Al3 Ni2 [P-3m1, #164], He interstitial (He_i), most stable site, He next to 8 Al and 6 Ni by DFT (r2SCAN) => Bader charge on He -0.14 e, helium atomic volume V from Bader partitioning 5.1 Å3
amorphous phase of SnO2, one He atom, at one cell's bottleneck, in a ring of 5 Sn and 5 O atoms, centred 1.44 Å from the nearest atom of the undisturbed glass, closest contact He to O 1.98 Å, at the transition state by r²SCAN+rVV10 (remark: a learned potential made the glass) => He Bader charge -0.04 e, maximum displacement magnitude among the glass matrix atoms 0.67 Å, strain energy stored in the glass 0.74 eV
amorphous phase of As2Se3, one He atom, at one cell's lowest site, centred 2.98 Å from the nearest atom of the undisturbed glass, closest contact He to Se 3.08 Å, at rest by r²SCAN+rVV10 (remark: a learned potential made the glass) => He Bader charge -0.02 e, maximum displacement magnitude among the glass matrix atoms 0.11 Å, strain energy stored in the glass 0.01 eV
tungsten silicide [I4/mmm, #139], bound He–vacancy pair, with the vacancy on the W site,, He next to 10 Si and 4 W by DFT (r2SCAN) => Bader charge on He -0.11 e, helium atomic volume V from Bader partitioning 4.9 Å3